Computed values

An interstitial Mn atom (Mn_i) in cubic O3Y2 in Ia-3, cubic was studied in r2SCAN with HSE06 band edges (remark: a lower state may be missing), where its highest stable charge state equals 4 e.

Within DD-RSH-CAM, Nb replacing Bi (Nb_Bi) in BiSbTe3 in P2/m, monoclinic (ordered phase of the alloy) (remark: a charge may not be stable; this method missed its lab check) is found to have a highest stable charge state of 2 e and a lowest charge state that is stable of -1 e.

Within DD-RSH-CAM, an interstitial Mg atom (Mg_i) in Al3As4In in P-43m, cubic (ordered phase of the alloy) (remark: a further charge may be stable; a lower state may be missing; this method missed its lab check) is found to have a highest stable charge state of 2 e.

An interstitial Cu atom (Cu_i) in rhombohedral AlLaO3 was studied in r2SCAN with HSE06 band edges (remark: a further charge may be stable; a lower state may be missing), where its highest stable charge state equals 3 e and its lowest charge state that is stable equals 0.00 e.

Re on Zn's site in zinc-blende ZnSe in F-43m was studied in r2SCAN with HSE06 band edges (remark: a charge may not be stable), where its highest stable charge state equals 3 e.

Within HSE06, Zr on Al's site in Al4Sb3As in P-43m (an ordered alloy) (remark: a further charge may be stable; this method missed its lab check) is found to have a highest stable charge state of 1 e and a lowest charge state that is stable of 0.00 e.

Within r2SCAN+rVV10 with HSE06 band edges, interstitial Ni in 1T-HfS2 in P-3m1 (remark: a lower state may be missing; a further charge may be stable) is found to have a highest stable charge state of 2 e and a lowest charge state that is stable of 0.00 e.

Within r2SCAN with HSE06 band edges, Re replacing Ti (Re_Ti) in tetragonal O3PbTi in P4mm, tetragonal is found to have a highest stable charge state of 3 e and a lowest charge state that is stable of 0.00 e.

Within r2SCAN with HSE06 band edges, Br replacing Se (Br_Se) in MgSe8Zn7 in F-43m, cubic (ordered alloy, 16e site, 3 Zn + 1 Mg neighbours at a mean 2.47 Å) (remark: this method missed its lab check) is found to have a highest stable charge state of 1 e and a lowest charge state that is stable of 0.00 e.

An interstitial Ti atom (Ti_i) in Al2AsSb in P-4m2, tetragonal (ordered phase of the alloy) was studied in DD-RSH-CAM (remark: a lower state may be missing; a further charge may be stable; this method missed its lab check), where its highest stable charge state equals 2 e and its lowest charge state that is stable equals 0.00 e.

Within r2SCAN+rVV10 with HSE06 band edges, Nb on Cd's site in Mg3CdTe4 in P-43m (an ordered alloy) is found to have a highest stable charge state of 2 e and a lowest charge state that is stable of 0.00 e.

Si replacing Zn (Si_Zn) in MgSe2Zn in P-4m2, tetragonal (ordered phase of the alloy) was studied in DD-RSH-CAM, where its highest stable charge state equals 2 e and its lowest charge state that is stable equals 0.00 e.

Fe replacing Ta (Fe_Ta) in B-O5Ta2 was studied in r2SCAN with HSE06 band edges (remark: this method missed its lab check), where its highest stable charge state equals 1 e and its lowest charge state that is stable equals -3 e.

Within r2SCAN+rVV10 with HSE06 band edges, an interstitial O atom (O_i) in alpha-MoTe2 (remark: a lower state may be missing; a charge may not be stable; a further charge may be stable) is found to have a highest stable charge state of 0.00 e and a lowest charge state that is stable of -1 e.

Within r2SCAN with HSE06 band edges, Au on Li's site in ferroelectric LiNbO3 in R3c (remark: a further charge may be stable) is found to have a highest stable charge state of 4 e and a lowest charge state that is stable of 0.00 e.

Ru replacing Al (Ru_Al) in AlGaSb2 in P-4m2, tetragonal (ordered phase of the alloy) was studied in r2SCAN+rVV10 with HSE06 band edges, where its highest stable charge state equals 1 e and its lowest charge state that is stable equals -1 e.

Au replacing Zn (Au_Zn) in zincblende SZn in F-43m, cubic was studied in DD-RSH-CAM (remark: this method missed its lab check), where its highest stable charge state equals 1 e and its lowest charge state that is stable equals -1 e.

Within r2SCAN with HSE06 band edges, an interstitial Ta atom (Ta_i) in Al3GaP4 in P-43m, cubic (ordered phase of the alloy) (remark: a lower state may be missing; a charge may not be stable) is found to have a highest stable charge state of 3 e and a lowest charge state that is stable of -1 e.

Within DD-RSH-CAM, Pb on Mg's site in rutile MgF2 in P42/mnm is found to have a highest stable charge state of 2 e and a lowest charge state that is stable of -2 e.

Within HSE06, Pt replacing Zn (Pt_Zn) in MgSe4Zn3 in P-43m, cubic (ordered phase of the alloy) is found to have a highest stable charge state of 1 e.

Cd replacing Ti (Cd_Ti) in cubic perovskite O3SrTi was studied in r2SCAN with HSE06 band edges (remark: a further charge may be stable), where its highest stable charge state equals 0.00 e and its lowest charge state that is stable equals -2 e.

Within HSE06, interstitial Au in cubic BAs in F-43m (remark: a lower state may be missing; this method missed its lab check) is found to have a highest stable charge state of 1 e and a lowest charge state that is stable of -1 e.

Within DD-RSH-CAM, an interstitial Co atom (Co_i) in Al2MgO4 spinel in Fd-3m, cubic (remark: a lower state may be missing; the carriers may be the host's own; a charge may not be stable; this method missed its lab check) is found to have a highest stable charge state of 4 e.

Within r2SCAN with HSE06 band edges, Ir on Al's site in zinc-blende AlP in F-43m is found to have a highest stable charge state of 2 e and a lowest charge state that is stable of -1 e.

Pt replacing Al (Pt_Al) in AlGa3P4 in P-43m, cubic (ordered phase of the alloy) was studied in HSE06, where its highest stable charge state equals 1 e.

Nb replacing Cd (Nb_Cd) in sphalerite-type CdTe was studied in HSE06 (remark: a charge may not be stable), where its highest stable charge state equals 2 e.

Within DD-RSH-CAM, Ba replacing Mg (Ba_Mg) in MgO2Zn in Pmc2_1, orthorhombic (ordered phase of the alloy) is found to have a highest stable charge state of 2 e and a lowest charge state that is stable of 0.00 e.

Fe replacing Al (Fe_Al) in YAG (Al5O12Y3) (24d Wyckoff site with 4 oxygen neighbors, average site–O distance 1.77 Å) was studied in DD-RSH-CAM (remark: the carriers may be the host's own; a charge may not be stable; a further charge may be stable; this method missed its lab check), where its highest stable charge state equals 3 e.

Interstitial Mn in BN in F-43m was studied in DD-RSH-CAM (remark: a lower state may be missing; a further charge may be stable; this method missed its lab check), where its highest stable charge state equals 2 e and its lowest charge state that is stable equals -1 e.

an adatom of Cl on free-standing monolayer ZrNCl (β) was studied in HSE06 (remark: a further charge may be stable), where its most positive stable charge state equals 0.00 e and its stable charge state, min. equals -1 e.

Within HSE06, Ag replacing Hf (Ag_Hf) in HfO4Zr in Cmmm, orthorhombic is found to have a highest stable charge state of 1 e and a lowest charge state that is stable of -3 e.

Within HSE06, an interstitial Fe atom (Fe_i) in wurtzite CdSe (remark: a lower state may be missing; a further charge may be stable; this method missed its lab check) is found to have a highest stable charge state of 2 e and a lowest charge state that is stable of 0.00 e.